First-principles data

PBEsol ΔSCF on r2SCAN+rVV10 geometries gives a surface Zn atom (bonded to 4 O; 1.4 Å below the adsorbate-free surface's top heavy atom) beside intact adsorbed ZnEt2 on hydroxylated w-ZnO(0001) with a bridging OH coverage of 5.6 nm⁻² (0.92 nm⁻² coverage) (remark: its lab check passed, but had no case like this; the slab has an unscreened polarization field; the slab's own field lowers the top's lines by roughly 0.2 eV against the substrate's; its calibration, in a metal, may not carry over; at best metastable, as a reacted form is lower; a bond of the surface opens) a Zn 2p3/2 binding energy (referenced to the vacuum level of the adsorbate-free surface, calibrated to one measured line) of 1024.51 eV.